First-principles data

According to r²SCAN, a Zn atom (bonded to 4 O at 1.95 to 2.05 Å) (the higher in coupling of 2 such) in non-crystalline In–Ga–Zn oxide with [In]:[Ga]:[Zn] = 1:1:2 (defect-free, quenched sample 1) (remark: such values missed their lab check; a learned potential made the glass) has a ⁶⁷Zn NMR quadrupolar coupling parameter C_Q of 15.6 MHz and an electric field gradient asymmetry parameter of 0.70.

According to optB88-vdW//rev-vdW-DF2, the reaction Al(CH3CH(CH2)CH3)2(CH2CHCH2)* → Al(CH3CH(CH2)CH3)2* + CH2CHCH2* on Al/Rh-terminated RhAl(110) (remark: the same calculation in rev-vdW-DF2 missed its lab check; a bond is so stretched that an adsorbate may be little more than its pieces; the barrier may be far too high, as the path may not begin at the reactant's lowest pose; the path may not begin at the reactant's pose; no saddle was found on the path) has a proposed-path barrier height above the adsorbed initial state of 0.41 eV.

According to B2GP-PLYP-D3(BJ)//ωB97X-D3(BJ), Cl⁻ loss from gaseous NiCl2(thf) upon electron attachment to leave NiCl(thf) (thf: tetrahydrofuran) (remark: not checked against measurements) has a thermodynamic threshold energy at 0 K of -0.67 eV.

At the RPBE-D3//r2SCAN+rVV10 level, TiF4 on the hydroxylated (-111) facet of monoclinic-phase HfO2 bearing both terminal (2.3 nm⁻²) and bridging (2.3 nm⁻²) OH (coverage 0.76 per nm², intact) (remark: not checked against measurements; distant slab atoms move, so it may depend on the cell's size) shows an E_ads (negative for stable adsorption) of -1.84 eV.

At the PBE0-D3(BJ) level, gaseous SeMe(SH) shows an interatomic distance between the central selenium atom and the carbon atom of the ligand of 1.945 Å, an interatomic distance between the central selenium atom and the sulfur atom of the ligand of 2.184 Å, an IAO charge on the central Se of 0.13 e and a Bader partial charge on the Se centre of 0.22 e.

According to r2SCAN-D4//PBE0-D3(BJ), the gas-phase reaction Fe(triaz)2 → Fe(triaz) + triaz (triaz: 1,3-diisopropyltriazenido) (remark: not checked against measurements; a ground state's spin is unsure) has a bond-breaking enthalpy at 298 K of 382.9 kJ/mol.

At the transition-state theory on optB88-vdW//r2SCAN+rVV10 level, the reaction O-H* + Mo(NtBu)2(NMe2)2 → O-Mo(NtBu)2(NMe2)* + HNMe2 (Mo(NtBu)2(NMe2)2 = bis(tert-butylimido)bis(dimethylamido)molybdenum) at a full inhibitor layer of acetic acid (bound by AcOH + OH* → C2H3O2* + H2O; 3.4 per nm²) on amorphous SiO2 with 4.1 OH/nm² (1.45 nm² cell, gas at 10 Pa) (remark: not checked against measurements; an unconfirmed saddle; one patch of a glass that a learned potential made; the separated products may be too high; the slab has a lower form; with estimated vibrations) shows a log10 of the site-normalised net rate (s⁻¹) at 150 °C, parallel reactions not considered of -0.3, a log10 of the site-normalised net rate (s⁻¹) at 250 °C, parallel reactions not considered of -1.5 and a log10 of the site-normalised net rate (s⁻¹) at 350 °C, parallel reactions not considered of -2.2.

At the RPBE//rev-vdW-DF2 level, TaP (space group I41md) (remark: not checked against measurements) shows an E_form (from solid Ta and black phosphorus) of -0.9 eV per atom.

According to RPBE//rev-vdW-DF2, the reaction Mo(acac)* + O* → Mo(CH3C(O)CHC(CH2)O)* + OH* on Mo(111) (acac: acetylacetonate) (remark: this method puts whole depositions too far uphill) has a surface reaction energy ΔE, each adsorbate in its own cell of 0.03 eV.

According to HSE, a sodium substitutional (NaSi) in Si (with the pure elements as reservoirs) (remark: not checked against measurements) has a formation energy for E_F in the middle of the band gap of 4.29 eV, a favored charge state for the Fermi level at the gap center of 0.00 e, a ΔE_f(q = +1) with the Fermi energy at the VBM of 3.86 eV, a ΔE_f(q = 0) with the Fermi energy at the VBM of 4.29 eV, a ΔE_f(q = -1) with the Fermi energy at the VBM of 5.16 eV and a ΔE_f(q = -2) with the Fermi energy at the VBM of 6.20 eV.

According to RPBE ΔSCF on r2SCAN+rVV10 geometries, a C atom (in C14H17Ru; bonded to 3 C and Ru; C-C 1.44 to 1.50 Å, C-Ru 2.18 Å) of the adsorbed product of the step Ru(EtCp)2 → C14H17Ru* + H* (Ru(EtCp)2 dissociates at a C-H bond of an ethyl's CH3) on pristine ruthenium (0001) substrate (coverage 0.99 per nm²) (remark: not checked against measurements; the product may have lower forms) has a core-level C 1s binding-energy shift (relative to C bonded to 3 C and Ru in gaseous Ru(EtCp)2, after adding the adsorbate-free surface's work function) of 0.28 eV.

According to B2GP-PLYP-D3(BJ)//ωB97X-D3(BJ), the reaction AuBr2(g) + e⁻ → AuBr⁺(g) + Br(g) + 2e⁻ (remark: not checked against measurements) has a thermodynamic threshold energy at 0 K of 12.00 eV.